{"compound": "2H-molybdenum diselenide", "space_group": "#194", "system": "K dopant on a Mo site", "method": "DD-RSH-CAM", "remark": "a charge may not be stable; a further charge may be stable", "max. stable charge state q [e]": 1, "q_min (lowest stable charge state) [e]": -2}
{"compound": "beta-gallium oxide", "space_group": "#12", "system": "Ca dopant on a Ga site complexed with an Al dopant on a Ga site, charge +1, spin 1, on the Ga site with 6 O at a mean 2.00 Å and the Ga site with 6 O at a mean 2.00 Å, about C1 symmetry, nucleus: Ga with 4 O at 1.80 to 1.92 Å, 3.86 Å from the atom with the most spin", "method": "hybrid DFT (HSE06)", "⁶⁹Ga quadrupolar coupling constant CQ [MHz]": 37.8, "EFG asymmetry parameter η": 0.36, "Voronoi spin population of the atom [electrons]": -0.005, "net s-electron spin within the atom's projector augmented-wave sphere [electrons]": -0.004, "l = 1 component of the spin population in the atom's PAW sphere [electrons]": -0.009, "d-orbital spin population in the atom's PAW sphere [electrons]": 0.005}
{"compound": "a-Ga-Zn-O (cation ratio Ga:Zn = 5:1)", "system": "Ga atom (neighbours O at 1.88, 1.92, 1.96 and 1.97 Å; H at 1.68 Å; nearest metal Zn at 2.78 Å; 1.68 Å from the defect) at an O vacancy with one H 2.3 Å away (charge 0; as H on metal; the missing O was bonded to 3 Ga; the metals nearest to the vacant site are Ga at 1.8 Å, Ga at 2.0 Å, Ga at 2.2 Å, Ga at 3.1 Å and Zn at 3.4 Å)", "method": "LAK on r2SCAN geometries", "remark": "not checked against measurements; a learned potential made the glass; the isotropic part lacks core polarization; this form is never the stable one in HSE06", "isotropic ⁶⁹Ga hyperfine interaction A_iso [MHz]": -56.7, "⁶⁹Ga hyperfine tensor eigenvalue closest to zero [MHz]": -46.7, "principal ⁶⁹Ga HFCC (middle in magnitude) [MHz]": -61.0, "⁶⁹Ga hyperfine coupling Azz (largest-magnitude principal value) [MHz]": -62.4}
{"compound": "protolysis of Pt(MeCp)Me3 with CH3SH in the gas phase, yielding Pt(CH3S)(CH3)3 + MeCpH", "system": "MeCpH: 1-methylcyclopentadiene", "method": "transition-state theory with Eckart tunneling on PBE0-D3(BJ)//ωB97X-D3(BJ)", "remark": "the same calculation in ωB97M-V missed its lab check on rates; part of the path wasn't followed, so the barrier may be higher", "log10 of the high-pressure-limit rate constant (cm³ molecule⁻¹ s⁻¹) at 100 °C": -19.1, "log10 of the high-pressure-limit rate constant (cm³ molecule⁻¹ s⁻¹) at 200 °C": -18.0, "log10 of the high-pressure-limit rate constant (cm³ molecule⁻¹ s⁻¹) at 300 °C": -17.5, "log10 of the high-pressure-limit rate constant (cm³ molecule⁻¹ s⁻¹) at 400 °C": -17.0}
{"compound": "missing oxygen atom near the interface of o-Hf0.5Zr0.5O2(100) on a-SiO2", "system": "0.3 Å into the orthorhombic Hf0.5Zr0.5O2 from interface 2, total charge 0, reaction: the O vacancy + H2 → 2 H on its cations", "method": "HISS", "remark": "one path at one site in one model; an end point may not be fully relaxed; not checked against measurements", "energy barrier from the initial state to the transition state [eV]": 0.85, "energy of the transition state relative to the final state [eV]": 1.63, "energy difference between final and initial states, E_f − Ei [eV]": -0.77}
{"compound": "F/a-SiO2 at 4.1 F atoms nm⁻²", "system": "N atom (bonded to 2 H and C, and to Si of the surface; donating an H bond to O) of intact adsorbed (3-aminopropyl)triethoxysilane, coverage 0.69 per nm²", "method": "PBEsol ΔSCF on r2SCAN+rVV10 geometries", "remark": "its lab check passed, but had no case like this; one small patch, and a learned potential made the glass; the surface is metastable, as it has a lower form", "N 1s BE (vs. E_vac of the adsorbate-free surface, one-point calibration to experiment) [eV]": 406.22}
{"compound": "hydroxylated anatase TiO2(001) at a terminal OH coverage of 4.7 nm⁻²", "system": "Mo atom (bonded to 6 F, and to O of the surface) of intact adsorbed MoF6, coverage 0.78 per nm²", "method": "r2SCAN ΔSCF on r2SCAN+rVV10 geometries", "remark": "not checked against measurements; the real surface's full reconstruction is left out; at best metastable, as a reacted form is lower; less sure, as electrons probably drifted into a level that the hole pulls down; less sure for a transition metal in a compound", "Mo 3d5/2 CLS relative to Mo coordinated to 6 F in an isolated MoF6 molecule [eV]": -3.33, "Mo 3d5/2 final-state shift (screening part only) vs. Mo bonded to 6 F in MoF6(g) [eV]": -2.51}
{"compound": "ZnF2(110) with one added ZnF2 unit", "system": "ligand transfer F* + BCl3 → Cl* + BFCl2, which hands Cl to the added Zn atom (originally bonded to 5 F), 1.65 nm² cell", "method": "transition-state theory on r2SCAN+rVV10", "remark": "this method missed its lab check on barriers; the products lie above the transition state", "log10 of the rate constant (s⁻¹) from the adsorbed state at 150 °C": 11.0, "log10 of the rate constant (s⁻¹) from the adsorbed state at 250 °C": 11.4, "log10 of the rate constant (s⁻¹) from the adsorbed state at 350 °C": 11.7}
{"compound": "β-Si3N4(0001) with 6.0 F and 6.0 NH per nm²", "system": "etch step (*N)2SiF2 + HCl(g) → (*N)SiClF2 + *NH (HCl breaking the Si-N back bond; once the site has reacted with 1 HF; the site also has a dative bond to *NH2), 1.50 nm² cell", "method": "HSE06-D3(BJ)//r2SCAN+rVV10 with a ωB97M-V cluster correction", "remark": "r2SCAN+rVV10 missed its lab check on barriers; other bonds change too", "backward activation energy Ea,b [eV]": 3.00}
{"compound": "gas-phase OA reaction Rh(hfac)(CO)2 + CH3OH ⟶ RhH(CH3O)(hfac)(CO)2", "system": "hfac: hexafluoroacetylacetonate", "method": "ωB97X-D3(BJ)", "remark": "a species has a lower, rearranged form", "Hirshfeld (stockholder) charge of rhodium in the product [e]": 0.46}
{"compound": "clean 2×1-reconstructed Si(001) surface", "system": "band of the Ge-H stretch of GeH3 bonded to Si (the higher in wavenumber of 2 such; one mode per cell) at the reacting site after the step GeH4(g) → GeH3* + H* (at the two atoms of one dimer (bare Si and bare Sn)), 2.4 nm² cell", "method": "rev-vdW-DF2", "remark": "the product may have lower forms", "vibrational frequency in the harmonic approximation [1/cm]": 2058}
{"compound": "Ta4N5", "space_group": "#87", "system": "Mg dopant on a Ta site", "method": "optB86b-vdW on r2SCAN geometries", "remark": "not checked against measurements", "solution energy of Mg relative to bulk Mg and bulk Ta [eV]": 0.30}
{"compound": "a-In-Ga-O (cation ratio In:Ga = 2:1)", "system": "Ga atom (bonded to 6 O; 3.39 Å from the defect) at interstitial H (charge -1; as H on metal; nearest metals In at 1.9 Å, In at 1.9 Å, Ga at 2.3 Å, In at 3.2 Å and Ga at 3.3 Å)", "method": "LAK on r2SCAN geometries", "remark": "such values missed their lab check; a learned potential made the glass; usually not the lowest form at this charge; the sign means little, as η is near 1", "⁷¹Ga quadrupole coupling C_Q (eQV_zz/h) [MHz]": -10.9}
{"compound": "rutile germanium dioxide", "system": "O vacancy complexed with a F dopant on an O site, charge 0, spin 1/2, about C2v symmetry, nucleus: O with 3 Ge at 1.87 to 1.92 Å, 3.48 Å from the atom with the most spin, mean of 4 alike", "method": "r2SCAN on HSE06 geometries", "¹⁷O quadrupolar coupling constant CQ [MHz]": 7.79, "Voronoi spin population of the atom [electrons]": 0.001}
{"compound": "sinoite (disilicon dinitride oxide)", "system": "C dopant on a N site complexed with a B dopant on a Si site, charge -1, spin 1/2, about C1 symmetry, nucleus: Si with 1 O at 1.63 Å, 2 N at 1.72 to 1.75 Å and 1 C at 1.81 Å, 1.81 Å from the atom with the most spin", "method": "hybrid DFT (HSE06)", "remark": "the isotropic part lacks core polarization", "²⁹Si HFC Axx (principal value of smallest magnitude) [MHz]": 38.8, "intermediate-magnitude principal value of the ²⁹Si hyperfine tensor [MHz]": 43.1, "largest-magnitude principal value of the ²⁹Si hyperfine tensor [MHz]": 45.4}
{"compound": "Ni(CH3CH(CH3)NC(CH3)NC(CH3)CH3)* → Ni* + CH3CH(CH3)NC(CH3)NC(CH3)CH3* on the Al-terminated Ni2Al3(10-11) surface", "method": "r2SCAN+rVV10//rev-vdW-DF2", "remark": "this method puts whole depositions too far uphill", "surface reaction energy ΔE, each adsorbate in its own cell [eV]": 0.04}
{"compound": "gaseous Cu(acac)(thf)", "system": "name: (acetylacetonato)(tetrahydrofuran)copper", "method": "ωB97M-V//ωB97X-D3(BJ)", "remark": "not checked against measurements", "AIE [eV]": 6.36}
{"compound": "In-Ga-Zn oxide (amorphous, 2:3:1 metal atomic ratio)", "system": "Ga atom (bonded to 4 O; 3.88 Å from the defect) at an O vacancy holding one H (charge +1; as H on metal; the missing O was bonded to 2 In and 2 Ga; nearest metals Ga at 1.9 Å, Ga at 2.2 Å, In at 2.4 Å, In at 2.4 Å and Zn at 3.5 Å)", "method": "DFT (r2SCAN)", "remark": "not checked against measurements; a learned potential made the glass; without the cell's charged background, about 0.2 eV higher per unit of positive charge; with the core hole its sign may differ", "initial-state ΔBE(Ga 1s) vs. the Ga mean in the defect-free film [eV]": 0.01, "defect-induced initial-state shift in the Ga 1s binding energy of the same atom [eV]": 0.08}
{"compound": "interstitial oxygen near the interface between amorphous Al2O3 and the underlying amorphous SiO2", "system": "5.6 Å into the amorphous SiO2 from interface 1, bonded to 1 O + 1 Si at charge +1, bonded to 2 Si at charge -2", "method": "HISS", "remark": "one site in one model; not converged with the cell's size; the same calculation in HSE06 missed its lab check", "defect level (+1/0) above EV of a-Al2O3 [eV]": 0.69, "defect level (0/-2) above EV of a-Al2O3 [eV]": 4.05}
{"compound": "gas-phase oxidative addition Pt(acac)2 + CH3OH → PtH(CH3O)(acac)2", "system": "acac: acetylacetonate", "method": "PBE0-D3(BJ)//ωB97X-D3(BJ)", "remark": "the same calculation in ωB97M-V missed its lab check on transition metals' reaction enthalpies", "ΔH of reaction at 298 K [kJ/mol]": 93.5}
{"compound": "monoclinic ZrO2", "space_group": "P21/c", "system": "Ag on Zr's site, charge 0, spin 1/2, about C1 symmetry, nucleus: Zr with 7 O at 2.05 to 2.29 Å, 2.12 Å from the atom with the most spin", "method": "hybrid DFT (HSE06)", "remark": "a lower, rearranged state exists", "⁹¹Zr nuclear quadrupole coupling constant (NQCC) [MHz]": -17.3, "EFG asymmetry parameter η": 0.70, "Voronoi spin population of the atom [electrons]": -0.008, "net s-electron spin within the atom's projector augmented-wave sphere [electrons]": -0.002, "l = 1 component of the spin population in the atom's PAW sphere [electrons]": -0.001, "d-orbital spin population in the atom's PAW sphere [electrons]": -0.008}
{"compound": "wurtzite AlN", "space_group": "P63mc", "system": "Be on Al's site next to interstitial H, charge -1, spin 1/2, about Cs symmetry, nucleus: Al with 4 N at 1.87 to 1.90 Å, 4.0 Å from the atom with the most spin", "method": "hybrid DFT (HSE06)", "remark": "this charge is never the stable one; the isotropic part lacks core polarization", "²⁷Al isotropic hyperfine coupling constant [MHz]": 23.7, "²⁷Al anisotropic hyperfine constant b (A∥ = a + 2b) [MHz]": 2.34}
{"compound": "rhodium aluminide", "space_group": "#221", "system": "Cd dopant on a Rh site", "method": "optB86b-vdW on r2SCAN geometries", "remark": "not checked against measurements; may not be converged with the cell's size", "solution energy of Cd relative to bulk Cd and bulk Rh [eV]": 3.70}
{"compound": "Pd(111) (clean surface)", "system": "ordered monolayer of the carboxylic acid C19H38O2 (R-COOH → RCOO* + ½ H2, R = octadecyl)", "method": "r2SCAN+rVV10 on rev-vdW-DF2 geometries", "remark": "this kind of calculation missed its lab check; r2SCAN+rVV10's magnetism here may be an artefact", "surface coverage that minimizes the energy per molecule (out of 3.81, 4.36 and 5.09) [molecules/nm²]": 4.36}